First-principles data

According to DD-r2SCANH, rhombohedral Cd₂O₆PY [R3̄] has a computed Eg of 4.59 eV. At the HSE level, monoclinic IMgSbSe₂ [C2/m] (ε_[100] = +1.6%, uniaxial) shows a computed Eg of 1.94 eV. According to DD-r2SCANH+SOC, monoclinic Cu₂Ga₂Se₃Te [C2] ([100], [010] shear strain component = +2.4%) has a computed Eg of 1.12 eV. At the r2SCAN+rVV10 level, L12 CoNi₃ [Pm3̄m] ((001) biaxial strain, ε = +2.4%) shows a computed Eg of 0.00 eV. At the HSE level, rhombohedral MgTe (magnesium telluride) [R3m] ((0001) biaxial strain, ε = -1%) shows a computed Eg of 3.31 eV. Experiment gives unstrained MgTe (phase not stated) a band gap of 3.5 eV (approximate value). According to SG4, cubic Mo-In compound Mo₃In [Pm3̄n] has a computed Eg of 0.00 eV. According to HSE03, orthorhombic PdSi ((100) biaxial strain, ε = -3.6%) has a computed Eg of 0.00 eV. In experiments on unstrained PdSi (B31, Pnma), the band gap is 0 eV (a metal, no gap). At the GW (G0W0@r2SCAN) level, rhombohedral BrNSr₂ [R3m] (at the lattice parameters of Ca₂NBr) shows a computed Eg of 2.97 eV. At the r2SCAN+SOC level, W4AlGe [I422] (on the lattice of Ta4AlGe) shows a computed Eg of 0.00 eV. According to GGA-PBEsol, In2PAs [C2/m] has a computed Eg of 0.16 eV. According to TM, cubic Hf-Zr-Co compound HfZrCo₄ [F4̄3m] has a computed Eg of 0.00 eV. According to HSE, tetragonal Ta-Ag-Ga compound TaAg₂Ga₃ [P4mm] (at the lattice parameters of TaAg₂Al₃) has a computed Eg of 0.00 eV.